Crystal	Symmetry	Case	Method	Remark	E_form [eV per atom]	observed
ScGe₂SbTe₅	P3m1, No. 156	-	DFT (LDA)	-	-0.41	-
TlScZr2O6	Amm2	-	DFT-PBEsol	-	-2.82	-
NbSbF	R3m, No. 160	-	PBE+D3(BJ)	-	-0.99	-
Ru3Ni	P-6m2	-	PET-OMat-S (machine-learned potential)	-	0.07	-
W₃Ag	Cmmm, No. 65	-	DFT-PBEsol	-	0.32	-
Cs₄AgInH₈	Cmmm, No. 65	-	DFT-PBE	-	0.05	-
TaSbF	P3m1	-	SevenNet-0 (machine-learned potential)	doubtful: it includes the strain energy of another functional's geometry	-0.90	-
AuInSn2	P-6m2	-	WC	-	-0.08	-
ordered Hf₀.₅Zr₀.₅Si₂	F222, No. 22	-	RPBE	-	-0.50	-
MnFe3N	P4/mmm	-	DFT-PBEsol	doubtful	-0.07	-
HfNbSe₂Te₂	-	two-dimensional (2D) nanosheet	DFT-PBE	doubtful: it includes the strain energy of another functional's geometry	-0.81	-
Sc₃Al₂GaN₆	Pmm2, No. 25	-	DFT-r2SCAN	-	-1.54	-
PrMnO₂S	P4/mmm, No. 123	-	DFT-PBE	-	-1.86	-
cubic perovskite BaRuO3	Pm-3m	-	DFT-PBE	doubtful: it includes the strain energy of another functional's geometry	-1.85	-
In₂Ga₃AlN₆	P3m1, No. 156	-	DFT-PBEsol	-	-0.46	-
AuAg₇InSn	Pm, No. 6	-	DFT-PBEsol	-	0.04	-
CoPtSi2	Pm	-	DFT-r2SCAN	doubtful: it includes the strain energy of another functional's geometry	-0.59	-
Zr₂Ni₃Si	P6₃/mmc, No. 194	-	DFT-PBE	-	-0.64	-
TiMoRu₂	P4/mmm, No. 123	-	WC	-	-0.26	-
LiOH	R3m, No. 160	-	MACE-MPA-0+D3(BJ) (machine-learned potential)	-	-1.68	LiOH (SnO type, P4/nmm): formation enthalpy -487.6 kJ/mol (298 K)
CuAlNCl	R3m, No. 160	-	PBE+D3(BJ)	-	-0.03	-
Re₃VS₅Se₃	P3m1, No. 156	-	optB86b-vdW	doubtful: it includes the strain energy of another functional's geometry	-0.46	-
MoP	Pnma, No. 62	-	DFT-PBEsol	-	-0.68	-
LuTaO₄	P4̄m2, No. 115	-	MACE-MPA-0 (machine-learned potential)	-	-3.29	-
TiTaMoCo₉	P4mm, No. 99	-	DFT-PBEsol	-	-0.22	-
CdMnS2	P-3m1	-	DFT-r2SCAN	not the ground state	-0.85	-
ordered Zn₀.₂₅Hg₀.₇₅Te	P4̄3m, No. 215	-	DFT-r2SCAN	-	-0.28	-
WMoO6	P4mm	-	DFT-r2SCAN	-	-2.19	-
Au₂S₃	Fdd2, No. 43	-	SevenNet-0 (machine-learned potential)	-	0.05	-
3R-AgAlO₂	-	-	SevenNet-0 (machine-learned potential)	-	-1.98	-
InGaO₃	R32, No. 155	-	DFT (LDA)	-	-1.93	-
TaSiC₂	P3m1, No. 156	-	DFT-PBE	-	0.09	-